r2SCAN+rVV10 gives h-BN-like AlN with 8.33% Y substitution on the cation sublattice, layers constrained to be planar (in-plane lattice fixed to that of wurtzite (0001) at +2% biaxial strain, one Al44Y4N48 special quasirandom structure) a mean atomic charge of Al from Bader analysis of 2.52 e, a mean atomic charge of Y from Bader analysis of 1.94 e and a mean atomic charge of N from Bader analysis of -2.47 e. r2SCAN+rVV10 predicts that zinc blende Al0.75Sc0.25N with Ca on 4.17% of the cation sites and Hf on 4.17% of the cation sites (stress-free, one quasi-random Al32Sc12Hf2Ca2N48 cell) has a mean atomic charge of Al from Bader analysis of 2.48 e, a mean atomic charge of Sc from Bader analysis of 1.86 e, a mean atomic charge of Ca from Bader analysis of 1.41 e, a mean atomic charge of Hf from Bader analysis of 2.31 e and a mean atomic charge of N from Bader analysis of -2.27 e.